Formula & Symmetry & Case & Functional & Result \\
\hline
PtRuTa2 & Cmmm & -1.6% uniaxial deformation along [001] & r²SCAN-L & density of electronic states g(E) within roughly 0.2 eV on either side of the Fermi level 0.548 states/eV per atom \\
PdMnZr4P2 & Pm & - & DFT (PBEsol) & formation energy per atom -0.9 eV atom⁻¹ \\
AgNiCo8 & P3m1 & - & DFT (r2SCAN) & magnetic moment 1.5 μ_B/atom \\
Zn2Au2Ca3Sb4 & P-3m1 & - & DFT (PBEsol) & density of electronic states g(E) within roughly 0.4 eV on either side of the Fermi level 0.138 states/eV per atom \\